DFT results

- tetragonal TmBi<sub>2</sub>S<sub>4</sub>Br in P4/mmm, No. 123: MACE-MPA-0 (machine-learned potential) (remark: without LO-TO splitting) highest phonon wavenumber at q = 0 (without LO–TO splitting) 291 1/cm
- orthorhombic BaBi<sub>2</sub>O<sub>4</sub> in Cmcm, No. 63: HSE12s (remark: without LO-TO splitting) highest phonon wavenumber at q = 0 (without LO–TO splitting) 539 1/cm
- tetragonal Zr<sub>5</sub>Ru<sub>3</sub> in P4/mmm, No. 123: CHGNet 0.3.0 (machine-learned potential) (remark: without LO-TO splitting) highest phonon wavenumber at q = 0 (without LO–TO splitting) 172 1/cm
- orthorhombic NbSi in Pnma, No. 62: DFT (PBEsol) (remark: without LO-TO splitting) highest phonon wavenumber at q = 0 (without LO–TO splitting) 442 1/cm
- Cs2Rb2OAt2 in I4/mmm: PET-MAD-S 1.6+D3(BJ) (machine-learned potential) (remark: without LO-TO splitting) highest phonon wavenumber at q = 0 (without LO–TO splitting) 225 1/cm
- monoclinic Mo<sub>2</sub>W<sub>2</sub>Se<sub>7</sub>S in Cm, No. 8, -1.5% uniaxial strain along [001], other dimensions held: rVV10 (remark: without LO-TO splitting) highest phonon wavenumber at q = 0 (without LO–TO splitting) 388 1/cm
- monoclinic Ga<sub>2</sub>AlP<sub>2</sub>Sb in Cm, No. 8: PET-OMAD-S (machine-learned potential) (remark: without LO-TO splitting) highest phonon wavenumber at q = 0 (without LO–TO splitting) 420 1/cm
- rhombohedral AuBiTe<sub>2</sub> in R-3m, No. 166, on the lattice of InBiTe2: DFT (r2SCAN) (remark: without LO-TO splitting) highest phonon wavenumber at q = 0 (without LO–TO splitting) 87 1/cm
- monoclinic Cu<sub>2</sub>NiSiO<sub>4</sub> in P2/m, No. 10: MACE-MPA-0 (machine-learned potential) (remark: without LO-TO splitting) highest phonon wavenumber at q = 0 (without LO–TO splitting) 719 1/cm
- MgTe in R3m, +1% biaxial strain in the (0001) plane: DFT (PBEsol) (remark: without LO-TO splitting) highest phonon wavenumber at q = 0 (without LO–TO splitting) 265 1/cm
- L12 TaRh<sub>3</sub>, -1.2% uniaxial strain along [001]: HISS+SOC (remark: without LO-TO splitting) highest phonon wavenumber at q = 0 (without LO–TO splitting) 262 1/cm
- trigonal Sc<sub>2</sub>InN<sub>3</sub> in P-3m1, No. 164: DFT (PBEsol) (remark: without LO-TO splitting) highest phonon wavenumber at q = 0 (without LO–TO splitting) 615 1/cm
- orthorhombic In<sub>3</sub>AlAs<sub>2</sub>P<sub>2</sub> in Fmm2, No. 42: PET-OMAD-S (machine-learned potential) (remark: without LO-TO splitting) highest phonon wavenumber at q = 0 (without LO–TO splitting) 391 1/cm
- trigonal HfTaNb in P3m1, No. 156: DFT (PBEsol) (remark: without LO-TO splitting) highest phonon wavenumber at q = 0 (without LO–TO splitting) 141 1/cm
- cubic CrTiCoSi in F-43m, No. 216, on the lattice of CrMnCoSi: DFT (PBEsol) (remark: without LO-TO splitting) highest phonon wavenumber at q = 0 (without LO–TO splitting) 379 1/cm
- trigonal In<sub>2</sub>NP in P3m1, No. 156, +0.75% biaxial strain in the (0001) plane: DFT (r2SCAN) (remark: without LO-TO splitting) highest phonon wavenumber at q = 0 (without LO–TO splitting) 539 1/cm
- monoclinic ZnPb<sub>2</sub>I<sub>6</sub> in C2/m, No. 12: r2SCAN+rVV10 (remark: without LO-TO splitting) highest phonon wavenumber at q = 0 (without LO–TO splitting) 142 1/cm
- tetragonal VTa<sub>2</sub>Mo in P4/mmm, No. 123: N12 (remark: without LO-TO splitting) highest phonon wavenumber at q = 0 (without LO–TO splitting) 281 1/cm
- AgAlSe2 in R-3m: hybrid DFT (HSE06) (remark: without LO-TO splitting) highest phonon wavenumber at q = 0 (without LO–TO splitting) 356 1/cm
- hexagonal Mn<sub>3</sub>Ge, +2.4% biaxial strain in the (0001) plane, other dimensions held: PET-OMat-S (machine-learned potential) (remark: without LO-TO splitting) highest phonon wavenumber at q = 0 (without LO–TO splitting) 288 1/cm
- rhombohedral BiInSb<sub>2</sub>S<sub>6</sub> in R3m, No. 160: rVV10 (remark: without LO-TO splitting) highest phonon wavenumber at q = 0 (without LO–TO splitting) 267 1/cm
- NbNiSn in F-43m, at 4.5 GPa: hybrid DFT (HSE06) (remark: without LO-TO splitting) highest phonon wavenumber at q = 0 (without LO–TO splitting) 235 1/cm
- tetragonal Ca<sub>4</sub>AuZn in P4/mmm, No. 123: PET-OMat-S (machine-learned potential) (remark: without LO-TO splitting) highest phonon wavenumber at q = 0 (without LO–TO splitting) 177 1/cm
- tetragonal Co<sub>5</sub>Ni in P4/mmm, No. 123: DFT (r2SCAN) (remark: without LO-TO splitting) highest phonon wavenumber at q = 0 (without LO–TO splitting) 275 1/cm